DFT results

Al at the coincidence interface of Ir(111) with Al-terminated α-Al2O3(0001), one impurity atom per 0.77 nm², near-coincidence match of 3:1 surface cells, in-plane rotation 30°, misfit accommodated by straining Al2O3 -1.1% and -1.1% | DFT-r2SCAN (remark: not checked against measurements; an idealized interface, with no sites tried inside the Al2O3; the cell's two interfaces act on each other across the thin layer) | free-surface segregation energy from a substitutional site in bulk Ir (negative if bound) (solute on the Ir fracture surface): -0.41 eV
Ti at the coincidence interface of Ir(111) with N-terminated TiN(111), one solute atom per 1.02 nm², matched at 16:13 surface cells, rotated by 13.9°, TiN strained by 0.8% and 0.8% | DFT-r2SCAN (remark: not checked against measurements; an idealized interface, with no sites tried inside the TiN) | free-surface segregation energy from a substitutional site in bulk Ir (negative if bound) (solute on the Ir fracture surface): -0.92 eV
Ni segregant at the Ta-terminated Ir(111)/WC-type TaN(0001) coincidence interface, one impurity atom per 1.02 nm², near-coincidence match of 16:13 surface cells, in-plane rotation 13.9°, misfit accommodated by straining TaN 2.7% and 2.7% | DFT-r2SCAN (remark: not checked against measurements; an idealized interface, with no sites tried inside the TaN; the host has moments that may be an artifact; the conductor would break within itself first) | free-surface segregation energy from a substitutional site in bulk Ir (negative if bound) (solute on the Ir fracture surface): -0.27 eV
nickel at the coincidence-lattice interface of iridium (111) with the (0001) face of β-phase Si3N4, one impurity atom per 1.60 nm², near-coincidence match of 25:3 surface cells, in-plane rotation 30°, misfit accommodated by straining Si3N4 3.2% and 3.2% | DFT-r2SCAN (remark: not checked against measurements; an idealized interface, with no sites tried inside the Si3N4; the fracture surfaces are metastable; includes a transfer of charge that parted faces wouldn't have) | free-surface segregation energy from a substitutional site in bulk Ir (negative if bound) (solute on the Si3N4 fracture surface): 0.33 eV